Computed values

diffusion of Mn through the fcc Ir lattice was studied in r2SCAN (remark: this method missed its lab check), where its diffusion barrier of the Mn_IrV_Ir pair equals 2.65 eV.